First-principles data

Calculations on Hf2O5S2Y2 (space group I4/mmm) with r²SCAN yield a sulfur 3p occupation number per atom of 4.8 and a VBM-referenced center of mass of the occupied S 3p partial DOS of -1.64 eV.